amorphous Si3N4 with 4.3 NH2 and 4.3 NH per 100 Å² of surface, reaction Ru(tmm)(CO)3 → Ru(tmm)(CO)2* + CO (Ru(tmm)(CO)3 = tricarbonyl(trimethylenemethane)ruthenium) at a full inhibitor layer of methanesulfonic acid (bound by MeSO3H + NH2* → CH3SO3* + NH3; 3.4 per nm²), less one molecule per cell,, 1.16 nm² surface unit cell
functional: optB88-vdW//r2SCAN+rVV10
remark: not checked against measurements; an unconfirmed saddle; its edge-sharing tetrahedra may be unusually reactive; one patch of a glass that a learned potential made; the slab has a lower form
ETS relative to the separated reactants: 1.03 eV
activation energy Ea referenced to the adsorbed state: 1.87 eV
transition-state destabilization by the inhibitor (positive if raised), inhibited minus uninhibited surface at their respective best sites: 0.32 eV